crystal, system, theory, result
the transition state of the gas-phase protolysis SiH2Cl2 + PH3 → PH2SiH2Cl + HCl, singlet path, ωB97X-D3(BJ), length of the Si-Cl bond being cleaved 2.88 Å; MBO of the breaking Si–Cl bond 0.27; length of the H-P bond being cleaved 1.53 Å; MBO of the breaking H–P bond 0.66; bond-forming Si···P distance 2.26 Å; Mayer bond order between the bond-forming Si and P atoms 0.89
the reactant complex of the gas-phase oxidative addition Mo(CH2CHCHCH2)2 + SiH2Cl2 → Mo(CH2CHCHCH2)2(SiH2Cl)Cl, triplet, ωB97X-D3(BJ), silicon–chlorine distance for the bond that the reaction cleaves 2.08 Å; Mayer bond order of the reaction's scissile Si–Cl bond 0.97; Mo–Si distance (bond formed in the reaction) 3.36 Å; Mayer bond order (MBO) of the Mo–Si bond created during the reaction 0.08; Mo–Cl distance (bond formed in the reaction) 2.54 Å; Mayer bond order (MBO) of the Mo–Cl bond created during the reaction 0.38